DFT results

With r²SCAN ΔSCF on r²SCAN+rVV10 geometries, we obtain for a C atom (in C16H41HfN4; bonded to 3 H and C; 3.0 Å above the adsorbate-free surface's top heavy atom; one of 7 alike) of reacted Hf(NEt2)4 (turned into C16H41HfN4 (with H from the slab, on O)) on α-cristobalite SiO<sub>2</sub>(101) slab with single (Q3) silanols at a coverage of 4.9 nm⁻² (surface coverage 0.61 nm⁻²) (remark: not checked against measurements; other products may be lower) a core-level C 1s binding-energy shift (relative to C bonded to 3 H and C in gaseous Hf(NEt2)4) of -0.19 eV, an initial-state part of the C 1s shift (relative to C bonded to 3 H and C in gaseous Hf(NEt2)4) of 0.32 eV and a final-state (screening) part of the C 1s shift (relative to C bonded to 3 H and C in gaseous Hf(NEt2)4) of -0.51 eV.